Computed values

[r²SCANh] chalcopyrite CuGaTe2: formation enthalpy = -0.40 eV per atom [measured: formation enthalpy -168.2 kJ/mol]
[r2SCAN meta-GGA] Sc2SbO (space group Pmmn), (111) facet: workfunction = 3.68 eV